Simulation summary

Q: What does LDA give for a neutral Te vacancy (VTe) (site 3 of 3) in barium aluminum telluride (Ba2AlTe4) (P21/m) (cell size N_atoms = 28) (remark: doubtful: the cells may differ in a second way, such as a distortion that only some of them made, so their differences needn't come from the stated change)?
A: The DOS near E_F (about ±0.4 eV) is 0.031 states/eV per atom.

Q: What does r²SCAN give for neutral interstitial Pd (Pd(i)) in palladium sulfide (Pd3S8) (R-3) (cell size N_atoms = 33)?
A: The DOS near E_F (about ±0.4 eV) is 0.511 states/eV per atom.

Q: What does LAK give for zirconium aluminum arsenide (Zr6AlAs2) (P-62m)?
A: The DOS near E_F (about ±0.4 eV) is 0.395 states/eV per atom.

Task: estimate the HSE12 result for ordered Sc7Hf0.5Ti0.5 (Amm2).
Answer: DOS near E_F (about ±0.4 eV) 1.107 states/eV per atom

Task: estimate the LDA result for lanthanum ruthenium indium boride (LaRu2In2B) (P4/mmm).
Answer: DOS near E_F (about ±0.4 eV) 0.459 states/eV per atom

Task: estimate the PBEsol result for a neutral Al vacancy (VAl) in Zr-Rh-Au-Al compound Zr3Rh2AuAl3 (P-62m) (cell size N_atoms = 27).
Answer: DOS near E_F (about ±0.4 eV) 0.484 states/eV per atom

Q: What does HSE06 give for hafnium niobium vanadium nitride (HfNb2VN4) (P3m1)?
A: The DOS near E_F (about ±0.4 eV) is 0.209 states/eV per atom.

Q: What does PBEsol give for ordered In0.75Ga0.25Bi (P-43m)?
A: The DOS near E_F (about ±0.4 eV) is 0.511 states/eV per atom.

Task: estimate the r²SCAN result for VNbCSn (P-3m1).
Answer: DOS near E_F (about ±0.4 eV) 0.591 states/eV per atom

Task: estimate the SCAN+rVV10 result for a neutral Cd vacancy (VCd) in ytterbium cadmium sulfide (Yb2CdS4) (I41/amd) (cell size N_atoms = 28).
Answer: DOS near E_F (about ±0.4 eV) 0.398 states/eV per atom

Task: estimate the HSE12 result for neutral C on the Si site (CSi) (4-fold site) in ordered Ge0.5Si2Sn0.5C2 (Cm) (cell size N_atoms = 30) (remark: doubtful: the cells may differ in a second way, such as a distortion that only some of them made, so their differences needn't come from the stated change).
Answer: DOS near E_F (about ±0.4 eV) 0.065 states/eV per atom

Task: estimate the HSE06 result for a Pd-on-Cu substitution (PdCu) in cupric oxide (CuO) (P42/mmc) (25% Pd substitution).
Answer: DOS near E_F (about ±0.4 eV) 0.389 states/eV per atom

Task: estimate the LDA result for a neutral As vacancy (VAs) (site 1 of 2) in Ca8As5S (I-4) (cell size N_atoms = 28).
Answer: DOS near E_F (about ±0.4 eV) 0.102 states/eV per atom

Q: What does PBEsol give for a Pd-on-Ni substitution (PdNi) (site 4 of 4) in Ru-Co-Ni compound RuCo7Ni4 (P3m1) (25% Pd substitution)?
A: The DOS near E_F (about ±0.4 eV) is 1.097 states/eV per atom, the spin polarization near E_F is -46.54 %, the total magnetic moment per cell is 13.2 Bohr magnetons and the largest atomic spin magnetic moment is 1.715 Bohr magnetons.

Q: What does r²SCAN give for neutral Ca on the Ba site (CaBa) (4-fold site) in Ba-Ca-Mg compound Ba3CaMg (Cmcm) (cell size N_atoms = 30)?
A: The DOS near E_F (about ±0.4 eV) is 1.340 states/eV per atom.

Q: What does optB88-vdW give for D024 Pt3Ti (P63/mmc)?
A: The DOS near E_F (about ±0.4 eV) is 0.566 states/eV per atom.

Q: What does r²SCAN give for a neutral Mo vacancy (VMo) in tungsten molybdenum nitride (W2MoN3) (P-6m2) (cell size N_atoms = 24)?
A: The DOS near E_F (about ±0.4 eV) is 0.445 states/eV per atom.

Q: What does HISS give for Sc3MnAl3Si2 (P31m) (remark: not the ground state)?
A: The DOS near E_F (about ±0.4 eV) is 0.359 states/eV per atom, the spin polarization near E_F is -9.99 % and the largest atomic spin magnetic moment is 3.632 Bohr magnetons.

Q: What does PBEsol give for the Mn-Fe-Pd-Ni compound MnFe3PdNi (Pm) (remark: doubtful)?
A: The DOS near E_F (about ±0.4 eV) is 1.039 states/eV per atom and the spin polarization near E_F is -10.30 %.

Q: What does r2SCAN+rVV10 give for a Rh-on-Al substitution (RhAl) in gamma′-trinickel aluminide (Pm-3m) (1/8 substitution)?
A: The DOS near E_F (about ±0.4 eV) is 0.679 states/eV per atom, the spin polarization near E_F is -51.89 %, the total magnetic moment per cell is 10.64 Bohr magnetons and the largest atomic spin magnetic moment is 1.165 Bohr magnetons.

Q: What does BEEF-vdW give for neutral Hf on the Ba site (HfBa) in barium lanthanum hafnium oxide (Ba2LaHfO6) (C2/m) (cell size N_atoms = 30)?
A: The DOS near E_F (about ±0.4 eV) is 0.663 states/eV per atom.

Q: What does HSE06 give for neutral Al on the Cu site (AlCu) (site 2 of 2) in Al2Cu2PtRhTi2 (P-4m2) (cell size N_atoms = 32)?
A: The DOS near E_F (about ±0.4 eV) is 0.367 states/eV per atom.

Task: estimate the PBEsol result for a B-on-Al substitution (BAl) (site 3 of 3) in ordered Ga2.5Al1.5N3P (Cm) (1/6 substitution).
Answer: DOS near E_F (about ±0.4 eV) 0.042 states/eV per atom

Q: What does HSE06 give for a neutral Hf vacancy (VHf) (5-fold site) in Hf2BN (Cmcm) (cell size N_atoms = 32)?
A: The DOS near E_F (about ±0.4 eV) is 0.202 states/eV per atom.

Q: What does r2SCAN+D3(BJ) give for a Si-on-Ge substitution (SiGe) in titanium iridium germanide (Ti3Ir2Ge3) (P-62m) (1/9 substitution)?
A: The DOS near E_F (about ±0.4 eV) is 0.564 states/eV per atom.

Task: estimate the rVV10 result for tungsten molybdenum vanadium selenide (WMo2VSe8) (P3m1).
Answer: DOS near E_F (about ±0.4 eV) 0.171 states/eV per atom, spin polarization near E_F -24.86 % and largest atomic spin magnetic moment 0.925 Bohr magnetons

Task: estimate the BEEF-vdW result for Ba2SnPbRh2Ge4 (Amm2).
Answer: DOS near E_F (about ±0.4 eV) 0.463 states/eV per atom and E_mix (ref. BaSnRhGe2 and BaPbRhGe2, both I4mm) -0.802 meV atom⁻¹

Q: What does PBEsol give for the Ca-Pd-Cu-Zn compound CaPdCuZn (R3m)?
A: The DOS near E_F (about ±0.4 eV) is 0.414 states/eV per atom.

Q: What does r²SCAN give for Co substituting for Ni in CrMn2Ni (Fm-3m) (1 in 8) (remark: doubtful)?
A: The DOS near E_F (about ±0.4 eV) is 0.715 states/eV per atom, the spin polarization near E_F is 8.97 %, the total magnetic moment per cell is 43.77 Bohr magnetons and the largest atomic spin magnetic moment is 3.379 Bohr magnetons.

Task: estimate the HSE06 result for a neutral Y-on-Al antisite (site 2 of 2) in Y5ScAl4 (P4/mmm) (40-atom cell).
Answer: DOS near E_F (about ±0.4 eV) 0.541 states/eV per atom

Q: What does r2SCAN+rVV10 give for platinum palladium telluride (Pt5PdTe12) (C2/m)?
A: The DOS near E_F (about ±0.4 eV) is 0.360 states/eV per atom.

Task: estimate the HSE06 result for Sc4SbTe4 (C2/m).
Answer: DOS near E_F (about ±0.4 eV) 0.285 states/eV per atom